r²SCAN predicts that the (0001) facet of kagome CoSn has a surface energy of 1.05 J/m².
HSE06 predicts that SrW6Br6Cl8 (space group R-3, no. 148) (temperature: 300) has a lattice thermal conductivity along c at 300 K by the Boltzmann equation in HSE06 of 0.38 W/(m K).
r2SCAN+rVV10 predicts that the (11-21) facet of CsKZn2As2 (space group P-3m1, no. 164) has a surface energy of 0.56 J/m².
r2SCAN+U predicts that WO2F (space group C2/c, no. 15) has a volume of 14.8 Å³ per atom.